First-principles data

## Ni2InSn3 (Pn-3m)
r²SCAN results
volume: 19.8 A^3/atom